Simulation summary

Formula, Space group, Case, Method, Remark, Result
SnAu₂SrS₄, "I222, No. 23", -, DFT (r2SCAN), -, volume 25.8 Å³/atom
L12 Ru₃Nb, -, "zirconium-on-niobium substitution, 25% Zr substitution", PBEsol+DMFT, -, largest lasting moment of a d shell in the paramagnet 0.151 μB; largest instantaneous moment of a d shell 1.704 μB
Sc2Co2RhSn2, Cm, -, mBEEF, -, density of states within about 0.4 eV of the Fermi level 0.581 states/eV per atom
Cu₂MgSiSe₃Te(010) surface, "Cm, No. 8", 16.3 Å thick layer, optPBE-vdW, -, electron affinity 4.22 eV
Zr₂N₂O(100) surface, "I4/mmm, No. 139", 6.0 Å thick layer, DFT (PBEsol), -, surface energy 1.15 J/m2
ZnRh₂Y₂(010) surface, "C2/c, No. 15", 5.3 Å thick layer, SG4, -, calculated band gap 0.00 eV
Cs2TiP2, Ibam, "V substituting for Ti, 1 in 6", DFT (PBEsol), -, net spin moment of the cell 1 μB; largest spin moment on one atom 0.552 μB
strontium tellurate, "I4₁/a, No. 88", "neutral missing strontium atom, 24-atom supercell, elemental reference states", DFT (r2SCAN), -, formation energy 12.08 eV
Sc3RhNi2Sn3, -, "(10-10) film, about 13 Å thick (on the ordered crystal's own axes)", hybrid DFT (HSE06), -, density of states within about 0.2 eV of the Fermi level 0.430 states/eV per atom
InAu₆Mg, "P-6m2, No. 187", "neutral oxygen interstitial, 24-atom supercell, elemental reference states", MACE-MPA-0 (machine-learned potential), -, formation energy -0.43 eV
ZnLiCl₃, "C2/m, No. 12", "atomically thin sheet, number of layers: 2", HSE06+D3, -, mean distance to the nearest neighbour 2.305 Å; height between the outermost atoms 18.35 Å; mean spacing of the layers 10.08 Å
wolframite InTaO4, P2/c, -, r2SCANh, -, calculated widest gap near the Fermi level 5.185 eV; calculated gap between filled and empty levels 5.185 eV
InCdPS, "R3m, No. 160", -, AM05, -, volume 25.7 Å³/atom
RbH₃O₂, "Cmc2₁, No. 36", "potassium-on-rubidium substitution, 1/6 substitution", hybrid DFT (HSE06), -, lattice constant a 4.178 Å; lattice constant b 11.24 Å; lattice constant c 5.976 Å; mean distance from the doped site to its 22 nearest neighbours 3.101 Å; change in volume per atom -1.719 %
PdIrNb₂(110) surface, "P4/mmm, No. 123", 4.0 Å thick layer, r2SCAN+rVV10, -, work function 4.31 eV
BaSiTe3, P-1, -, hybrid DFT (HSE06), doubtful: it includes the strain energy of another functional's geometry, formation energy -0.87 eV/atom
CaSrGe, "F-43m, No. 216", "sodium-on-calcium substitution, 1/8 substitution", optB88-vdW, "doubtful: the moment doesn't fit the electron count, so bands are partly filled on this k-mesh", net spin moment of the cell 0.854 μB; largest spin moment on one atom 0.116 μB
Zn₃MgS₄(010) surface, "Cm, No. 8", 3.8 Å thick layer, DFT (PBEsol), -, electron affinity 3.18 eV
VNbO₅, "P2₁/m, No. 11", -, MACE-MPA-0 (machine-learned potential), -, shear modulus (Hill average) 41.92 GPa; Young's modulus (Hill average) 108.4 GPa; Poisson's ratio (Hill average) 0.293; longitudinal speed of sound in a polycrystal 6.118 km/s; transverse speed of sound in a polycrystal 3.308 km/s; elastic Debye temperature 457.6 K
Sn₂Au₃Pd₂(100) surface, "C2/m, No. 12", 4.6 Å thick layer, hybrid DFT (HSE06), -, density of states within about 0.2 eV of the Fermi level 0.414 states/eV per atom
GaIn₂As₃(100) surface, "Cmc2₁, No. 36", 4.1 Å thick layer, DFT (PBEsol), -, ionization energy 5.37 eV
rock-salt zirconium mononitride, "Fm-3m, No. 225", "neutral hydrogen interstitial, cell size N_atoms = 32", rev-vdW-DF2, -, density of states within about 0.4 eV of the Fermi level 0.312 states/eV per atom
LaY3Ag2, P4/mmm, -, DFT (PBEsol), -, density of states within about 0.4 eV of the Fermi level 1.096 states/eV per atom
Au₄Nb, -, "film with its surfaces parallel to the (0001) planes, ~12 Å slab cut parallel to {111} of the cubic parent structure, with Hg occupying the outermost Au sites", PBEsol+SOC, -, work function 4.44 eV